According to r²SCAN, the (10-10) surface of V2CAs (P63/mmc) has a work function of 4.67 eV.

At the r²SCAN level, the (10-14) surface plane of Sc<sub>4</sub>HfN<sub>4</sub> (R-3m) shows a work function of 2.72 eV.

At the r²SCAN level, the (111) surface plane of La<sub>4</sub>AuIn<sub>12</sub> (Im-3m) shows a work function of 3.88 eV.

According to r²SCAN, the (110) surface plane of Ti<sub>4</sub>As<sub>3</sub> (I-43d) has a work function of 3.25 eV.